Computed values

| Formula | Space group | System | Theory | Remark | Result |
|---|---|---|---|---|---|
| c-BN | - | substitutional erbium on the boron site | r²SCAN with HSE06 band edges + a polaron self-interaction correction | not converged with the cell's size; such peaks were too low in GaN | emission peak if radiative (electron capture at charge +1) 4.53 eV |
| cubic GaAl3P4 | No. 215 | substitutional fluorine on the phosphorus site, an ordered alloy | r²SCAN with HSE06 band edges | such peaks were too low in GaN | emission peak if radiative (hole capture at charge +1) 0.57 eV |
| monoclinic YAl3N4 | No. 8 | substitutional silver on the yttrium site, an ordered alloy | r²SCAN with HSE06 band edges | such peaks were too low in GaN | emission peak if radiative (electron capture at charge 0) 1.60 eV |
| MgZn3Se4 | P-43m | Ta on Mg's site, an ordered alloy | r²SCAN with HSE06 band edges | such peaks were too low in GaN | emission peak if radiative (electron capture at charge +2) 1.26 eV |
| Aurivillius-phase SrBi2Ta2O9 | No. 36 | substitutional molybdenum on the tantalum site | r²SCAN with HSE06 band edges | such peaks were too low in GaN | emission peak if radiative (hole capture at charge 0) 1.82 eV |
| cubic InAl3P4 | No. 215 | substitutional rhenium on the aluminum site, an ordered alloy | r²SCAN with HSE06 band edges | such peaks were too low in GaN | emission peak if radiative (electron capture at charge +1) 1.28 eV |
| B4C | Cm | Bi on C's site, on the 2a site with 6 B neighbours at a mean 1.74 Å | r²SCAN with HSE06 band edges | such peaks were too low in GaN; this method missed its lab check on levels | emission peak if radiative (hole capture at charge -1) 2.22 eV |
| InAlP2 | P-4m2 | interstitial Co | r²SCAN with HSE06 band edges | a lower state may be missing; such peaks were too low in GaN | emission peak if radiative (hole capture at charge 0) 1.30 eV |
| orthorhombic MgZnO2 | No. 26 | substitutional barium on the magnesium site, an ordered alloy | r²SCAN with HSE06 band edges + a polaron self-interaction correction | such peaks were too low in GaN | emission peak if radiative (electron capture at charge +1) 2.71 eV |
| zinc blende ZnS | - | substitutional germanium on the sulfur site | r²SCAN with HSE06 band edges | may be too deep; such peaks were too low in GaN | emission peak if radiative (electron capture at charge +1) 1.65 eV |
| tetragonal MgZnSe2 | No. 115 | substitutional carbon on the zinc site, an ordered alloy | r²SCAN+rVV10 with HSE06 band edges | such peaks were too low in GaN | emission peak if radiative (electron capture at charge +1) 0.73 eV |
| cubic Al4Sb3As | No. 215 | substitutional iridium on the aluminum site, an ordered alloy | r²SCAN+rVV10 with HSE06 band edges | a lower state may be missing; such peaks were too low in GaN | emission peak if radiative (electron capture at charge +1) 0.77 eV |